{"formula": "amorphous indium gallium oxide with an atomic In:Ga ratio of 1:5", "case": "O atom (bonded to 3 Ga; 3.24 Å from the defect) at an O vacancy holding one H (charge -1; as H on metal; the missing O was bonded to 1 In and 2 Ga; nearest metals Ga at 1.7 Å, In at 1.8 Å, Ga at 2.2 Å, Ga at 3.2 Å and Ga at 3.3 Å)", "xc": "r2SCAN", "remark": "not checked against measurements; a learned potential made the glass; metals trap two of the electrons, and in HSE06 such forms are almost never as stable as charge +1; without the cell's charged background, about 0.2 eV higher per unit of positive charge; with the core hole its sign may differ", "O 1s binding energy shift in the initial-state approximation, relative to the O mean in the pristine film [eV]": 0.00, "O 1s binding energy shift without final-state effects, relative to the same atom in the absence of the defect [eV]": 0.04}
{"formula": "amorphous multicomponent oxide with In, Ga and Zn cations in a mole ratio of 3:2:1", "case": "O atom (bonded to 2 In and 2 Ga; 3.82 Å from the defect) at an O vacancy holding two H (charge +2; as one H on metal and a hydroxyl; the missing O was bonded to 2 In and 2 Ga; nearest metals Ga at 1.7 Å, In at 2.3 Å, In at 2.4 Å, Ga at 2.6 Å and In at 3.5 Å)", "xc": "r2SCAN", "remark": "not checked against measurements; a learned potential made the glass; without the cell's charged background, about 0.2 eV higher per unit of positive charge; with the core hole its sign may differ", "O 1s binding energy shift in the initial-state approximation, relative to the O mean in the pristine film [eV]": 0.54, "O 1s binding energy shift without final-state effects, relative to the same atom in the absence of the defect [eV]": 0.19}
{"formula": "amorphous indium gallium oxide with an atomic In:Ga ratio of 1:2", "case": "O atom (bonded to 1 In and 3 Ga; 2.75 Å from the defect) at an O vacancy holding two H (charge +2; as one H on metal and a hydroxyl; the missing O was bonded to 2 In and 1 Ga; nearest metals Ga at 1.9 Å, In at 2.7 Å, Ga at 3.0 Å, Ga at 3.2 Å and In at 3.4 Å)", "xc": "r2SCAN", "remark": "not checked against measurements; a learned potential made the glass; without the cell's charged background, about 0.2 eV higher per unit of positive charge; with the core hole its sign may differ", "O 1s binding energy shift in the initial-state approximation, relative to the O mean in the pristine film [eV]": 0.66, "O 1s binding energy shift without final-state effects, relative to the same atom in the absence of the defect [eV]": -0.05}
{"formula": "amorphous Ga-Zn oxide (Ga:Zn = 5:1)", "case": "O atom (bonded to 2 Ga and 1 Zn; 2.40 Å from the defect) at an O vacancy (charge +2; the missing O was bonded to 3 Ga; nearest metals Ga at 2.0 Å, Ga at 2.1 Å, Ga at 2.7 Å, Ga at 2.7 Å and Zn at 3.2 Å)", "xc": "r2SCAN", "remark": "not checked against measurements; a learned potential made the glass; without the cell's charged background, about 0.2 eV higher per unit of positive charge; with the core hole its sign may differ", "O 1s binding energy shift in the initial-state approximation, relative to the O mean in the pristine film [eV]": -0.11, "O 1s binding energy shift without final-state effects, relative to the same atom in the absence of the defect [eV]": 0.49}
{"formula": "amorphous multicomponent oxide with In, Ga and Zn cations in a mole ratio of 2:3:1", "case": "O atom (bonded to 2 In and 1 Ga; 1.71 Å from the defect) at an O vacancy (charge +2; the missing O was bonded to 2 In and 2 Ga; nearest metals Ga at 2.1 Å, In at 2.3 Å, Ga at 2.4 Å, In at 2.7 Å and Ga at 3.3 Å)", "xc": "r2SCAN", "remark": "not checked against measurements; a learned potential made the glass; without the cell's charged background, about 0.2 eV higher per unit of positive charge; with the core hole its sign may differ", "O 1s binding energy shift in the initial-state approximation, relative to the O mean in the pristine film [eV]": 0.47, "O 1s binding energy shift without final-state effects, relative to the same atom in the absence of the defect [eV]": 0.44}
{"formula": "amorphous indium zinc oxide with an atomic In:Zn ratio of 5:1", "case": "O atom (bonded to 3 In and 1 Zn; 3.58 Å from the defect) at interstitial H (charge +1; as a hydroxyl; nearest metals Zn at 2.4 Å, In at 2.6 Å, In at 2.7 Å, In at 2.8 Å and Zn at 2.8 Å)", "xc": "r2SCAN", "remark": "not checked against measurements; a learned potential made the glass; without the cell's charged background, about 0.2 eV higher per unit of positive charge; with the core hole its sign may differ", "O 1s binding energy shift in the initial-state approximation, relative to the O mean in the pristine film [eV]": 0.17, "O 1s binding energy shift without final-state effects, relative to the same atom in the absence of the defect [eV]": -0.01}
{"formula": "amorphous multicomponent oxide with In, Ga and Zn cations in a mole ratio of 2:1:1", "case": "O atom (bonded to 1 In, 1 Ga and 2 Zn; 3.17 Å from the defect) at an O vacancy holding one H (charge +1; as H on metal; the missing O was bonded to 1 In and 2 Ga; nearest metals Ga at 1.7 Å, Ga at 2.2 Å, In at 2.3 Å, In at 3.0 Å and Zn at 3.4 Å)", "xc": "r2SCAN", "remark": "not checked against measurements; a learned potential made the glass; without the cell's charged background, about 0.2 eV higher per unit of positive charge; with the core hole its sign may differ", "O 1s binding energy shift in the initial-state approximation, relative to the O mean in the pristine film [eV]": 0.31, "O 1s binding energy shift without final-state effects, relative to the same atom in the absence of the defect [eV]": 0.12}
{"formula": "amorphous In-Ga oxide (In:Ga = 2:1)", "case": "O atom (bonded to 3 In and 1 Ga; 3.12 Å from the defect) at an O vacancy holding one H (charge +1; as H on metal; the missing O was bonded to 4 In; nearest metals In at 2.0 Å, In at 2.3 Å, In at 2.4 Å, In at 2.5 Å and In at 3.3 Å)", "xc": "r2SCAN", "remark": "not checked against measurements; a learned potential made the glass; includes a lasting rearrangement of the glass; without the cell's charged background, about 0.2 eV higher per unit of positive charge; with the core hole its sign may differ", "O 1s binding energy shift in the initial-state approximation, relative to the O mean in the pristine film [eV]": 0.38, "O 1s binding energy shift without final-state effects, relative to the same atom in the absence of the defect [eV]": -0.04}
{"formula": "amorphous indium zinc oxide with an atomic In:Zn ratio of 1:3", "case": "O atom (bonded to 3 In and 1 Zn; 2.92 Å from the defect) at interstitial H (charge +1; as a hydroxyl; nearest metals Zn at 2.3 Å, Zn at 2.5 Å, In at 2.8 Å, In at 2.8 Å and In at 3.0 Å)", "xc": "r2SCAN", "remark": "not checked against measurements; a learned potential made the glass; includes a lasting rearrangement of the glass; without the cell's charged background, about 0.2 eV higher per unit of positive charge; with the core hole its sign may differ", "O 1s binding energy shift in the initial-state approximation, relative to the O mean in the pristine film [eV]": 0.24, "O 1s binding energy shift without final-state effects, relative to the same atom in the absence of the defect [eV]": 0.15}
{"formula": "amorphous In-Zn oxide (In:Zn = 1:2)", "case": "O atom (bonded to 2 In and 2 Zn; 2.73 Å from the defect) at an O vacancy (charge 0; the missing O was bonded to 1 In and 3 Zn; nearest metals Zn at 1.5 Å, Zn at 1.7 Å, Zn at 1.8 Å, In at 2.8 Å and In at 2.9 Å)", "xc": "r2SCAN", "remark": "not checked against measurements; a learned potential made the glass; with the core hole its sign may differ", "O 1s binding energy shift in the initial-state approximation, relative to the O mean in the pristine film [eV]": 0.35, "O 1s binding energy shift without final-state effects, relative to the same atom in the absence of the defect [eV]": 0.07}
{"formula": "amorphous gallium zinc oxide with an atomic Ga:Zn ratio of 1:2", "case": "O atom (bonded to 2 Ga and 2 Zn; 3.76 Å from the defect) at interstitial H (charge +1; as a hydroxyl; nearest metals Ga at 2.4 Å, Zn at 2.5 Å, Zn at 2.6 Å, Zn at 2.8 Å and Ga at 2.9 Å)", "xc": "r2SCAN", "remark": "not checked against measurements; a learned potential made the glass; includes a lasting rearrangement of the glass; without the cell's charged background, about 0.2 eV higher per unit of positive charge; with the core hole its sign may differ", "O 1s binding energy shift in the initial-state approximation, relative to the O mean in the pristine film [eV]": 0.23, "O 1s binding energy shift without final-state effects, relative to the same atom in the absence of the defect [eV]": 0.03}
{"formula": "amorphous multicomponent oxide with In, Ga and Zn cations in a mole ratio of 4:1:1", "case": "O atom (bonded to 1 In, 1 Ga and 2 Zn; 2.85 Å from the defect) at an O vacancy (charge 0; the missing O was bonded to 3 In and 1 Zn; nearest metals In at 1.9 Å, In at 2.2 Å, Zn at 2.5 Å, In at 2.6 Å and Ga at 3.2 Å)", "xc": "r2SCAN", "remark": "not checked against measurements; a learned potential made the glass; with the core hole its sign may differ", "O 1s binding energy shift in the initial-state approximation, relative to the O mean in the pristine film [eV]": 0.50, "O 1s binding energy shift without final-state effects, relative to the same atom in the absence of the defect [eV]": 0.58}
{"formula": "amorphous Ga-Zn oxide (Ga:Zn = 1:1)", "case": "O atom (bonded to 2 Ga and 2 Zn; to 2 Ga and 1 Zn without the defect; 2.78 Å from the defect) at interstitial H (charge -1; as H on metal; nearest metals Zn at 1.7 Å, Zn at 1.8 Å, Ga at 3.0 Å, Ga at 3.1 Å and Ga at 3.1 Å)", "xc": "r2SCAN", "remark": "not checked against measurements; a learned potential made the glass; usually not the lowest form at this charge; without the cell's charged background, about 0.2 eV higher per unit of positive charge; with the core hole its sign may differ", "O 1s binding energy shift in the initial-state approximation, relative to the O mean in the pristine film [eV]": -0.53, "O 1s binding energy shift without final-state effects, relative to the same atom in the absence of the defect [eV]": -0.46}
{"formula": "amorphous In-Ga-Zn oxide (In:Ga:Zn = 5:1:3)", "case": "O atom (bonded to 3 In and 1 Zn; 3.26 Å from the defect) at interstitial H (charge +1; as a hydroxyl; nearest metals Zn at 2.3 Å, Zn at 2.4 Å, Zn at 2.6 Å, In at 2.8 Å and Zn at 3.0 Å)", "xc": "r2SCAN", "remark": "not checked against measurements; a learned potential made the glass; without the cell's charged background, about 0.2 eV higher per unit of positive charge; with the core hole its sign may differ", "O 1s binding energy shift in the initial-state approximation, relative to the O mean in the pristine film [eV]": 0.15, "O 1s binding energy shift without final-state effects, relative to the same atom in the absence of the defect [eV]": 0.16}
{"formula": "amorphous multicomponent oxide with In, Ga and Zn cations in a mole ratio of 1:4:1", "case": "O atom (bonded to 3 Ga; 3.63 Å from the defect) at an O vacancy (charge 0; the missing O was bonded to 1 In, 1 Ga and 2 Zn; nearest metals Zn at 1.7 Å, In at 1.7 Å, Zn at 1.8 Å, Ga at 2.4 Å and Ga at 3.6 Å)", "xc": "r2SCAN", "remark": "not checked against measurements; a learned potential made the glass; with the core hole its sign may differ", "O 1s binding energy shift in the initial-state approximation, relative to the O mean in the pristine film [eV]": 0.33, "O 1s binding energy shift without final-state effects, relative to the same atom in the absence of the defect [eV]": -0.01}
{"formula": "amorphous indium zinc oxide with an atomic In:Zn ratio of 1:5", "case": "O atom (bonded to 4 Zn; 2.87 Å from the defect) at interstitial H (charge -1; as H on metal; nearest metals Zn at 1.7 Å, Zn at 1.8 Å, Zn at 2.2 Å, Zn at 2.7 Å and Zn at 2.7 Å)", "xc": "r2SCAN", "remark": "not checked against measurements; a learned potential made the glass; usually not the lowest form at this charge; without the cell's charged background, about 0.2 eV higher per unit of positive charge; with the core hole its sign may differ", "O 1s binding energy shift in the initial-state approximation, relative to the O mean in the pristine film [eV]": -0.28, "O 1s binding energy shift without final-state effects, relative to the same atom in the absence of the defect [eV]": -0.31}
{"formula": "amorphous indium zinc oxide with an atomic In:Zn ratio of 1:1", "case": "O atom (neighbours In at 2.04 Å (which has 5 O), In at 2.12 Å (5 O), In at 2.27 Å (6 O); 3.03 Å from the defect) at an O vacancy (charge +2; the missing O was bonded to 4 In; nearest metals In at 2.6 Å, In at 2.7 Å, In at 2.7 Å, In at 2.8 Å and Zn at 3.4 Å)", "xc": "r2SCAN", "remark": "not checked against measurements; a learned potential made the glass; includes a lasting rearrangement of the glass; without the cell's charged background, about 0.2 eV higher per unit of positive charge; with the core hole its sign may differ", "O 1s binding energy shift in the initial-state approximation, relative to the O mean in the pristine film [eV]": 0.35, "O 1s binding energy shift without final-state effects, relative to the same atom in the absence of the defect [eV]": 0.41}
{"formula": "amorphous-phase Ga2O3", "case": "O atom (bonded to 3 Ga; 3.89 Å from the defect) at interstitial H (charge +1; as a hydroxyl; nearest metals Ga at 2.4 Å, Ga at 2.5 Å, Ga at 2.5 Å, Ga at 2.6 Å and Ga at 3.0 Å)", "xc": "r2SCAN", "remark": "not checked against measurements; a learned potential made the glass; without the cell's charged background, about 0.2 eV higher per unit of positive charge; with the core hole its sign may differ", "O 1s binding energy shift in the initial-state approximation, relative to the O mean in the pristine film [eV]": 0.20, "O 1s binding energy shift without final-state effects, relative to the same atom in the absence of the defect [eV]": 0.08}
{"formula": "amorphous multicomponent oxide with In, Ga and Zn cations in a mole ratio of 3:1:1", "case": "O atom (bonded to 4 In; to 3 In without the defect; 3.84 Å from the defect) at interstitial H (charge -1; as a hydroxyl; nearest metals Zn at 2.3 Å, In at 2.4 Å, In at 2.5 Å, In at 3.0 Å and In at 3.2 Å)", "xc": "r2SCAN", "remark": "not checked against measurements; a learned potential made the glass; it may ionize in a larger cell; metals trap two of the electrons, and in HSE06 such forms are almost never as stable as charge +1; without the cell's charged background, about 0.2 eV higher per unit of positive charge; with the core hole its sign may differ", "O 1s binding energy shift in the initial-state approximation, relative to the O mean in the pristine film [eV]": -0.01, "O 1s binding energy shift without final-state effects, relative to the same atom in the absence of the defect [eV]": -0.32}
{"formula": "amorphous In-Ga-Zn oxide (In:Ga:Zn = 2:1:3)", "case": "O atom (bonded to 1 In, 1 Ga and 2 Zn; 3.15 Å from the defect) at an O vacancy (charge 0; the missing O was bonded to 2 In and 2 Zn; nearest metals In at 1.3 Å, Zn at 2.1 Å, In at 2.4 Å, Zn at 3.1 Å and Zn at 3.1 Å)", "xc": "r2SCAN", "remark": "not checked against measurements; a learned potential made the glass; with the core hole its sign may differ", "O 1s binding energy shift in the initial-state approximation, relative to the O mean in the pristine film [eV]": 0.92, "O 1s binding energy shift without final-state effects, relative to the same atom in the absence of the defect [eV]": 0.14}
{"formula": "amorphous In-Ga oxide (In:Ga = 3:1)", "case": "O atom (bonded to 4 In; 2.34 Å from the defect) at interstitial H (charge -1; as H on metal; nearest metals In at 1.8 Å, In at 1.9 Å, In at 2.9 Å, In at 3.2 Å and In at 3.3 Å)", "xc": "r2SCAN", "remark": "not checked against measurements; a learned potential made the glass; usually not the lowest form at this charge; without the cell's charged background, about 0.2 eV higher per unit of positive charge; with the core hole its sign may differ", "O 1s binding energy shift in the initial-state approximation, relative to the O mean in the pristine film [eV]": -0.50, "O 1s binding energy shift without final-state effects, relative to the same atom in the absence of the defect [eV]": -0.16}
{"formula": "amorphous multicomponent oxide with In, Ga and Zn cations in a mole ratio of 1:3:2", "case": "O atom (neighbours Ga at 1.85 Å (which has 4 O), Zn at 2.07 Å (5 O), In at 2.09 Å (5 O); 2.43 Å from the defect) at an O vacancy (charge +2; the missing O was bonded to 1 In and 2 Ga; nearest metals Ga at 2.4 Å, In at 2.5 Å, Ga at 2.5 Å, Zn at 2.9 Å and Zn at 3.3 Å)", "xc": "r2SCAN", "remark": "not checked against measurements; a learned potential made the glass; without the cell's charged background, about 0.2 eV higher per unit of positive charge; with the core hole its sign may differ", "O 1s binding energy shift in the initial-state approximation, relative to the O mean in the pristine film [eV]": 0.15, "O 1s binding energy shift without final-state effects, relative to the same atom in the absence of the defect [eV]": -0.58}
{"formula": "amorphous multicomponent oxide with In, Ga and Zn cations in a mole ratio of 10:1:1", "case": "O atom (bonded to 2 In, 1 Ga and 1 Zn; 3.03 Å from the defect) at an O vacancy (charge 0; the missing O was bonded to 3 In and 1 Ga; nearest metals Ga at 1.7 Å, In at 1.9 Å, In at 2.4 Å, In at 2.9 Å and In at 3.5 Å)", "xc": "r2SCAN", "remark": "not checked against measurements; a learned potential made the glass; with the core hole its sign may differ", "O 1s binding energy shift in the initial-state approximation, relative to the O mean in the pristine film [eV]": 0.56, "O 1s binding energy shift without final-state effects, relative to the same atom in the absence of the defect [eV]": -0.11}
{"formula": "amorphous-phase InGaZnO4", "case": "O atom (bonded to 2 In, 1 Ga and 1 Zn; 2.79 Å from the defect) at an O vacancy (charge +2; the missing O was bonded to 1 In and 2 Zn; nearest metals Zn at 2.0 Å, In at 2.2 Å, Zn at 2.4 Å, Ga at 2.7 Å and Ga at 2.7 Å)", "xc": "r2SCAN", "remark": "not checked against measurements; a learned potential made the glass; without the cell's charged background, about 0.2 eV higher per unit of positive charge; with the core hole its sign may differ", "O 1s binding energy shift in the initial-state approximation, relative to the O mean in the pristine film [eV]": 0.42, "O 1s binding energy shift without final-state effects, relative to the same atom in the absence of the defect [eV]": 0.02}